Calculated properties

Calculations on the neutral Al_{Ga} defect (site 2 of 5) in orthorhombic Ga₇AlSb₈ in Pmm2, orthorhombic (32-site supercell) with r²SCAN+D3(BJ)-ATM+SOC yield a theoretical widest gap near the Fermi level of 0.359 eV and a theoretical gap between filled and empty levels of 0.359 eV.
With r²SCAN+SOC, we obtain for monoclinic Mg₅ZnIn₂ in C2/m, monoclinic a density of states within about 0.4 eV of the Fermi level of 0.361 states/eV per atom.
With PET-MAD-S 1.6 (machine-learned potential), we obtain for Mg2Sc2Ag3Zn in P-4m2 a formation energy of -0.3 eV per atom.
With GGA-PBEsol, we obtain for monoclinic FeIr₅ in Cm, monoclinic a lowest optical phonon at the zone centre (negative if imaginary) of 91.45 cm⁻¹.
Calculations on the (110) surface of Y2RuNi in P4/mmm (7.1 Å film) with DFT-LDA yield a density of states within about 0.2 eV of the Fermi level of 0.934 states/eV per atom.
Calculations on Ga substituting for In in Ti2In in Cmcm (1 in 12) with optPBE-vdW yield a density of states within about 0.4 eV of the Fermi level of 1.153 states/eV per atom.
In the lab, SiO2 (amorphous) shows an ionisation energy of 9.4 eV. Calculations on the (101) surface of alpha-cristobalite SiO2 in P41212 (12.3 Å film) with WC yield an ionization energy of 8.2 eV.
With GGA-PBEsol, we obtain for the (001) facet of monoclinic LuNbO₄ (lutetium niobate) in C2/m, monoclinic (d_slab = 13.5 Å) an electron affinity of 4.3 eV.